A nanosheet of ordered As2S1.5Te1.5 (strained +1.5% along both in-plane axes) was studied in PBEsol, where its me* equals 0.11 m₀.